First-principles data

α-AgSbS2 (C2/c, No. 15), holes / r²SCAN+SOC / S (600 K, doping 1e+18 cm⁻³) 742 μV/K / S (600 K, doping 1e+19 cm⁻³) 543 μV/K / S (600 K, doping 1e+20 cm⁻³) 347 μV/K / S (600 K, doping 1e+21 cm⁻³) 160 μV/K